Task: estimate the transition-state theory on RPBE with r2SCAN+rVV10's prefactor result for a single Ru adatom on the Ta_0.75Ga_0.25 top layer of Ta(110) (remark: not checked against measurements; the added element's arrangement is assumed).
Answer: jump rate per path along the easiest diffusion direction at 25 °C 4.8e-07 s⁻¹, jump rate per path along the easiest diffusion direction at 100 °C 0.0030 s⁻¹, jump rate per path along the easiest diffusion direction at 250 °C 63 s⁻¹ and jump rate per path along the easiest diffusion direction at 400 °C 16000 s⁻¹